{"compound": "monoclinic ZrO2", "space_group": "P21/c", "system": "Hg on Zr's site, net spin 0 μB at charge +2 and 1 μB at charge +1", "method": "DD-r2SCAN", "remark": "such values missed their lab check", "E_em^vert (e⁻ capture, initial q = +2) [eV]": 3.94}
{"compound": "a 3-atom Fe cluster on Si(111), with one H on each top Si atom", "system": "lowest form found, including any reaction with the surface", "method": "DFT-PBEsol", "remark": "the same calculation in r2SCAN+rVV10 missed its lab check; it reacts with the surface, and a lower structure may well be missing", "island binding energy per atom with respect to well-separated adatoms (> 0 if bound) [eV]": 0.11, "energy per atom relative to the bulk metal [eV]": 1.82, "energy released per atom on forming the adsorbed cluster from free gas-phase atoms (positive if exothermic) [eV]": 3.83}
{"compound": "the transition state of the gas-phase abstraction Cu(dmap)2 + H → Cu(CH3N(CH2)CH2CH(CH3)O)(dmap) + H2", "system": "singlet path; dmap: 1-dimethylamino-2-propoxide", "method": "ωB97X-D3(BJ)", "remark": "spin-contaminated", "distance between the C and H atoms of the bond being broken [Å]": 1.55, "Mayer bond order of the breaking C–H bond": 0.35, "H–H distance of the bond being formed [Å]": 0.90, "Mayer bond order of the forming H-H bond": 0.53}
{"compound": "clean a-InGaZnO4 slab", "system": "O atom (bonded to C and Si; O-C 1.41 Å, O-Si 1.69 Å) of intact adsorbed Si(OEt)4, adsorbed at a surface density of 0.86 × 10¹⁴ per cm²", "method": "r2SCAN on r2SCAN+rVV10 geometries", "remark": "one small patch, and a learned potential made the glass; at best metastable, as a reacted form is lower", "O Bader charge (ground state) [e]": -1.38, "q_Bader(O) with the core hole (hole charge included) [e]": -0.79, "screening electrons gained by the adsorbate with the core hole (Bader count, which overstates charge transfer)": 0.12}
{"compound": "an isolated pair of neutral Co and Ru atoms", "system": "lowest electronic state found, head-on collision, by centre-of-mass energy", "method": "scalar-relativistic Hartree-Fock", "remark": "not checked against measurements", "closest-approach distance at 3 eV [Å]": 1.927, "closest-approach distance at 10 eV [Å]": 1.613, "closest-approach distance at 30 eV [Å]": 1.297, "closest-approach distance at 100 eV [Å]": 1.021, "closest-approach distance at 300 eV [Å]": 0.805, "closest-approach distance at 1000 eV [Å]": 0.602}
{"compound": "bare Pt(111)", "system": "reaction MoO2Cl2 → MoO2Cl* + Cl* at a full inhibitor layer of trimethoxy(propyl)silane (bound by Si(nPr)(OMe)3 → SiC6H15O3* + ½ H2; 1.8 per nm²), 1.67 nm² cell, gas at 10 Pa", "method": "transition-state theory on r2SCAN+rVV10", "remark": "not checked against measurements; from a constrained structure, not a true saddle; the top may be a constrained point on the way into the layer; with estimated vibrations", "Arrhenius activation energy of the surface reaction starting from the adsorbed state at 400 °C [eV]": 0.08, "log10 of the pre-exponential factor for the reaction from the adsorbed state in s⁻¹ at 400 °C": 13.1, "log10 of the rate constant from the adsorbed state in s⁻¹ at 400 °C": 12.5, "log10(k_−1/s⁻¹) for the reverse step at 400 °C": 6.0, "log10 of the site-normalized forward reaction rate in s⁻¹ at 400 °C, treating the reaction as irreversible": 3.5}
{"compound": "the gas-phase abstraction WO2Cl2 + H → WO2Cl + HCl", "method": "transition-state theory with Eckart tunneling on r2SCAN-D4//ωB97X-D3(BJ)", "remark": "not checked against measurements; strong spin-orbit coupling is left out", "log₁₀ of the rate coefficient in cm³ molecule⁻¹ s⁻¹ at 100 °C in the high-pressure limit": -12.4, "log₁₀ of the rate coefficient in cm³ molecule⁻¹ s⁻¹ at 200 °C in the high-pressure limit": -12.0, "log₁₀ of the rate coefficient in cm³ molecule⁻¹ s⁻¹ at 300 °C in the high-pressure limit": -11.7, "log₁₀ of the rate coefficient in cm³ molecule⁻¹ s⁻¹ at 400 °C in the high-pressure limit": -11.5}
{"compound": "clean (111) surface of iridium", "system": "Al atom (bonded to 2 C, and to 3 Ir of the surface) of intact adsorbed AlEt3, adsorbed at a surface density of 0.98 × 10¹⁴ per cm²", "method": "PBEsol ΔSCF on r2SCAN+rVV10 geometries", "remark": "not checked against measurements; partly dissociated, with a bond stretched by over 18%", "core-level Al 2p3/2 binding-energy shift (relative to Al bonded to 3 C in gaseous AlEt3, after adding the adsorbate-free surface's work function) [eV]": -0.44}